Liᵢ-Al_Si in low quartz (silica) (spin-1/2 center with charge +1 and roughly C1 symmetry) was studied in PBEsol on HSE06 geometries (remark: HSE06, which gave the structure, may spread the hole too far), where its summed spin population Σρ(Al) equals -0.01 electrons, its summed spin population Σρ(Li) equals 0.00 electrons, its summed spin population Σρ(O) equals 1.02 electrons and its summed spin population Σρ(Si) equals -0.01 electrons.
the adjacent Nb_W–P_S complex in free-standing monolayer 2H-WS₂ was studied in r2SCAN+rVV10 (remark: not checked against measurements), where its complex binding energy for neutral pair from neutral constituents (energy cost of separating the pair) equals 0.00 eV.
Within r2SCAN+rVV10, the band of the bend of OH bonded to Hf (one mode per cell) at the reacting site before the step O-H* + MoO2Cl2 → O-MoO2Cl* + HCl on amorphous HfO₂ with 6.7 OH/nm² (slab model with a cell area of 1.2 nm²) (remark: such values missed their lab check in r2SCAN+rVV10; one small patch, and a learned potential made the glass) is found to have a harmonic vibrational frequency of 822 cm⁻¹ and a harmonic wavenumber with deuterium substituted for hydrogen of 612 cm⁻¹.
Within r2SCAN+rVV10, polar orthorhombic (Pca21) HfO2 with Y on 3.12% of the cation sites and V on 3.12% of the cation sites (stress-free, one quasi-random Hf30YVO64 cell, uniform polarization reversal with oxygen crossing the cation planes, through Pbcm) is found to have a volume per cation at the transition state of 32.33 Å^3 and a calculated VBM–CBM gap (at the transition state) of 2.00 eV.
Within r2SCAN, Mg_Zr-C_O in m-zirconium dioxide (most stable configuration of each charge state) (remark: not checked against measurements) is found to have a relaxation volume ΔV_rel of the +2 charge state, Fermi energy at the valence band edge of -0.1 Å^3, a relaxation volume ΔV_rel of the +2 charge state, Fermi energy at the conduction band edge of 0.1 Å^3, a biaxial strain coefficient of the formation energy ((001) plane, tensile strain positive) in charge state +2, Fermi energy at the valence-band maximum of -9 meV/% and a strain derivative of the defect formation energy under uniaxial tension along [100], charge state +2, Fermi level at the VBM of 6 meV/%.
Within PBEsol on r2SCAN geometries, vacancy-mediated migration of Ca in cubic purple plague in Fm3̄m, cubic (replacing aluminum, with an aluminum-site vacancy as its partner) (remark: the same calculation in r2SCAN missed its lab check; may not be converged with the cell's size) is found to have an Ea for diffusion at constant cv of 0.46 eV.
Within rev-vdW-DF2, the reaction Ni(Me-amd)2* → Ni(CH3NC(CH3)NCH2)(Me-amd)* + H* on Al-terminated Ni2Al3(10-11) (Me-amd: N,N'-dimethylacetamidinate) (remark: this method missed its lab check; the barrier may be too low, as DFT didn't follow the whole path) is found to have an ETS − EIS, with the adsorbed reactant as initial state of 1.34 eV and an ETS − E(gas-phase reactant) of -4.08 eV.
Within r2SCAN, cesium interstitial in amorphous La₂O₃ (EF − E_VBM = Eg/2) (remark: not checked against measurements; a learned potential made the glass) is found to have an equilibrium charge state of 1 e.
Within optB88-vdW//rev-vdW-DF2, the reaction Zr(CH3)2Cp2* + H* → Zr(CH3)Cp2* + CH4* on Al-terminated D023-ZrAl3(110) (remark: the same calculation in rev-vdW-DF2 missed its lab check; the barrier may be far too high, as the path may not begin at the reactant's lowest pose) is found to have a reaction barrier referenced to the separately adsorbed reactants of 0.78 eV.
Within r2SCAN molecular dynamics, the recoil ejection of Al2Cl6 from the surface of initially bare Al(111), then modified (added Cl: 14.5 per nm²) (kick along the outward normal to the group Al2Cl6 as a whole, which has 1 Al-Cl bond to the surface and whose Al lies 1.21 Å below the highest atom, 0.83 nm² cell at 0 K, one trajectory after a recoil of 4.544 eV) (remark: the fragment may still share charge with the slab where its flight was stopped) is found to have a potential energy change at 268.88 fs of 2.05 eV, a potential energy change at 315.63 fs of 2.31 eV and a potential energy change at 366.27 fs of 2.28 eV.
Within r2SCAN-D4/SMD//B3LYP-D4, cleavage of the Zn-O bond of a Zn(OH)(H₂O)₂-OIn(OH)₂(H₂O) model cluster (oxide of In, Ga, Zn or Sn, e.g. IGZO, ITO) by oxalic acid in water (3 additional explicit waters, etchant concentration 1 mol/L, via initial coordination of the entering group to the metal) (remark: this method missed its lab check; the metal has fewer neighbors than in many solids, so may react far more easily than its film; the metal may hold too few waters; ωB97M-V's barriers on metals are below measured ones; forms with a further bridge, which can be much lower, were left out) is found to have an overall free-energy barrier ΔG‡ (25 °C, largest climb from the reactants or any earlier minimum) of 30.4 kJ mol⁻¹ and a log10(k_Eyring/s⁻¹) per bond at 25 °C with 1 mol/L etchant of 7.5.
Within r2SCAN ΔSCF on r2SCAN+rVV10 geometries, a C atom (bonded to 3 H and N; one of 8 alike) of intact adsorbed Hf(NMe2)4 on pristine (010) facet of Pnma NiSi (smallest lattice constant b) (surface concentration Γ = 0.44 nm⁻²) (remark: not checked against measurements; the thin slab distorts; the surface is metastable, as it has a lower form; partly dissociated, with a bond stretched by over 18%) is found to have an initial-state part of the C 1s shift (relative to C bonded to 3 H and N in gaseous Hf(NMe2)4, a mean over 8 such atoms, after adding the adsorbate-free surface's work function) of 1.33 eV.
Within r2SCAN+rVV10, the etch step CH3Cl(g) → CH3 (on 1 Ge) + Cl (on 1 Ge) (CH3Cl breaking its C-Cl bond) on bare Ge(111), with adatoms and rest atoms (2×2) (lateral cell size: 1.66 nm²) (remark: its k-points omit Γ, so the gap may be too wide) is found to have a calculated electronic band gap of the thin slab prior to the step, with surface states included of 0.59 eV, a calculated E_gap (thin slab, incl. surface states, TS) of 0.57 eV and a calculated Eg of the thin slab with adsorbed products, surface states included of 0.53 eV.
Within rev-vdW-DF2, MoI₄ on Si-precovered (8.9 nm⁻²), Si-terminated Mo₃Si(110) (periodic surface cell of 1.35 square nanometres) (remark: this method missed its lab check on clean surfaces; it may split as it lands) is found to have a ΔE_ads relative to the clean surface (positive = weaker adsorption) of 1.19 eV.
Within ωB97M-V/SMD//B3LYP-D4 with no outer waters, the aqueous equilibrium [Mg(H2O)6]²⁺ + C10H12N2O8⁴⁻ ⇌ [Mg(C10H12N2O8)(H2O)]²⁻ + 5 H2O (ligand, in any protonation state: ethylenediaminetetraacetate) (remark: this method missed its lab check; the method's mean absolute error on like measurements is 9.3 log units) is found to have a lg K for complex formation at 25 °C of 34.3 and a ΔG°_rxn(25 °C) of -195.8 kJ mol⁻¹.
A Cl atom (in Cl3OW; bonded to W, and to 2 Mo of the surface) of reacted WOCl4 (split into Cl3OW (on Mo) and Cl (on Mo)) on bare Mo(110) (coverage 0.89 per nm²) was studied in RPBE ΔSCF on r2SCAN+rVV10 geometries (remark: its lab check passed, but had no case like this; other products may be lower), where its EB(Cl 2p3/2) (EF = 0, calibrated to one experimental line) equals 199.78 eV.
Within LAK on r2SCAN geometries, an O atom (bonded to 2 Ga and 1 Zn; 2.94 Å from the defect) at an O vacancy with one H 2.3 Å away (charge -1; as H on metal; the missing O was bonded to 1 Ga and 3 Zn; the metals nearest to the vacant site are Ga at 1.5 Å, Zn at 1.7 Å, Zn at 1.7 Å, Zn at 2.6 Å and In at 3.4 Å) in amorphous indium gallium zinc oxide with an atomic ratio of In:Ga:Zn = 1:3:6 (remark: such values missed their lab check; a learned potential made the glass; metals trap two of the electrons, and in HSE06 such forms are almost never as stable as charge +1) is found to have a C_Q (e²qQ/h) of ¹⁷O of 4.18 MHz.
The etch step *Co + *F → CoF(g) (the Co is an adatom, and takes F from the terrace) on Co(0001) with 1.2 F/nm² on the terrace (in-plane supercell area: 0.84 nm2) was studied in rev-vdW-DF2//r2SCAN+rVV10 (remark: not checked against measurements; the open-shell product is less sure), where its ΔE_rxn including desorption of the products equals 3.55 eV and its desorption energy of the product molecule equals 3.55 eV.
Within ωB97M-V//ωB97X-D3(BJ), the gas-phase oxidative addition TaHCp2 + CH4 → TaH2(CH3)Cp2 is found to have a singlet-path transmission coefficient κ (Eckart tunneling, highest TS, 100 °C) of 1.8, a singlet-path transmission coefficient κ (Eckart tunneling, highest TS, 200 °C) of 1.5, a singlet-path transmission coefficient κ (Eckart tunneling, highest TS, 300 °C) of 1.3 and a singlet-path transmission coefficient κ (Eckart tunneling, highest TS, 400 °C) of 1.2.
Within HSE06-D3(BJ)//r2SCAN+rVV10, the etch step (*N)2SiF2 + HF(g) → (*N)SiF3 + *NH (HF breaking the Si-N back bond; once the site has reacted with 1 HF; the site also has a dative bond to *NH2) on β-phase Si₃N₄(0001) with mixed surface termination, 6.0 NH₂ plus 6.0 NH per nm² (in-plane supercell area: 1.50 nm2) (remark: not checked against measurements; other bonds change too) is found to have a ΔE (separated reactants → product, best site) of -1.41 eV.
Within PBEsol, the band of the Sn-H stretch of SnH bonded to three Si (one mode per cell) at the reacting site after the step AsH3(g) → AsH2* + H* (at the two atoms of one dimer (bare Si and bare Sn)) on clean Si(001)-2×1 (2.4 nm² cell) (remark: not checked against measurements; the product may have lower forms) is found to have an absolute IR intensity A per cell (E-field perpendicular to the surface) of 28 km/mol.
Within r2SCAN+rVV10, the reaction Ca-O + NH3 → Ca-NH2 + H-O of one molecule with one Ca-O bond in amorphous CaMgSi2O6 (at one 2.31 Å bond picked for a low transition state and for a low product, with the attacked Ca bonded to 6 O, and the leaving O to 1 Si and 2 Ca at angles of 108° and 132° to the bond) (remark: not checked against measurements; a learned potential made the glass; other bonds change too; the search is unsure in glasses with a metal) is found to have an energy of the unreacted molecule adjacent to the bond vs. the isolated molecule and guest-free glass of -0.49 eV.
Zr_Al-C_N in wurtzite aluminum nitride (charge -1, spin 1/2, about Cs symmetry, nucleus: N with 4 Al at 1.89 to 1.91 Å, 3.52 Å from the atom with the most spin) was studied in PBEsol on HSE06 geometries (remark: rough, as it's sensitive to the k-mesh), where its a_iso(¹⁴N) equals 9.42 MHz and its ¹⁴N anisotropic hyperfine constant b (A∥ = a + 2b) equals 0.16 MHz.
A Zn atom (neighbours O at 1.87, 1.94, 1.98 and 2.01 Å; nearest metal In at 3.05 Å; 2.19 Å from the defect) at an O vacancy (charge +2; the missing O was bonded to 2 In, 1 Ga and 1 Zn; nearest metals Zn at 2.2 Å, Ga at 2.3 Å, In at 2.5 Å, In at 2.5 Å and Ga at 3.2 Å) in amorphous indium gallium zinc oxide with an atomic ratio of In:Ga:Zn = 4:1:1 was studied in LAK on r2SCAN geometries (remark: such values missed their lab check; a learned potential made the glass; includes a lasting rearrangement of the glass), where its nuclear quadrupole coupling constant C_Q of ⁶⁷Zn equals -21.1 MHz and its asymmetry ηQ of the quadrupole coupling tensor equals 0.80.